(101) surface of α-cristobalite SiO₂ bearing 2.4 trimethylsiloxy and 2.4 OH groups per square nanometer, C atom (in CO2; bonded to 2 O, and to C of the surface) of reacted CO2 (turned into C2H3O2 (with CH3 from the slab, on Si)), θ = 0.61 nm⁻²; HSE06 ΔSCF on r²SCAN+rVV10 geometries (remark: its lab check passed, but had no case like this; one of several forms of this termination; other products may be lower; less sure, as electrons probably drifted into a level that the hole pulls down); BE(C 1s) relative to E_vac of the surface prior to adsorption (single-line experimental calibration): 294.34 eV
GaInO₄Zn (space group P2/m), missing oxygen atom next to the hydrogen interstitial, ordered-cation cell, O site, neighbours 1 Ga + 3 In, d_avg = 2.15 Å, M = 0 μB (q = +3), M = 1 μB (q = +2), metastable at q = +2; HISS (remark: one charge is never the lowest (negative U); the pair isn't bound at some charges; an unsure charge correction; this method missed its lab check); (2+/3+) triple donor level above the valence band: 3.35 eV; (2+/3+) triple donor level below the conduction band: 0.70 eV
Y_Zr–V_O pair at the 180° (100) DW in polar o-phase ZrO₂ (Pca2_1), with the tetragonal pattern reversed and the polar layers in register, charge +1, defect at (0, 0, 0) and (0.25, -0.25, -0.25) of the non-polar parent's cell, 3-fold O site, one defect per 51 Å² of wall, wall moving with oxygen crossing the cation plane; r²SCAN+rVV10 (remark: not checked against measurements; the wall slides freely from some places; a well on the path isn't counted; uncorrected for its images' field, which can attract the wall); overall migration barrier of the domain wall past the defect in the easier direction: 1.003 eV; overall DW propagation barrier across the defect site (harder direction): 1.163 eV
Ti substituting for one W atom at a depth of 3.1 Å in Si-terminated tetragonal WSi₂(112); RPBE on rescaled rev-vdW-DF2 geometries (remark: the same calculation in rev-vdW-DF2 missed its lab check on pure metals); substitution energy of Ti for W relative to bulk Ti and bulk W: -0.27 eV; segregation energy relative to the equivalent site 5.1 Å below the surface (negative if this site is favored): -0.01 eV
rutile TiO2 with 1 N for O and 1 F for O in 8 formula units, lowest arrangement found, stress-free, space group Cm, the ideal rutile cell's axes a ≤ b; PBEsol on r²SCAN+rVV10 geometries (remark: not checked against measurements); mean Born effective charge Z*_aa of Ti: 5.93 e; ⟨Z*_bb⟩ of Ti: 5.93 e; average dynamical effective charge of titanium in the c direction: 7.03 e; mean Born effective charge Z*_aa of O: -3.01 e; ⟨Z*_bb⟩ of O: -3.01 e; average dynamical effective charge of oxygen in the c direction: -3.59 e
SiBr₃⁻ + I dissociation channel of electron attachment to an isolated SiBr₃I molecule; CCSD(T)//ωB97X-D3(BJ) (remark: not checked against measurements); 0 K thermochemical threshold energy: -0.20 eV
reaction Ti(CH3)2Cp2* → Ti(CH2)(CH3)Cp2* + H* on Si-terminated C54-TiSi2(111); RPBE//rev-vdW-DF2 (remark: the reactant is unbound in this method, so this means little); E_a from the adsorbed reactant: 0.82 eV
cubic O₃Y₂, lithium interstitial; r2SCAN (remark: this charge state isn't settled; may be far off, from a poor partition); Bader charge of the Li atom in charge state +1: 0.86 e; Bader charge of the Li atom in charge state -1: 0.86 e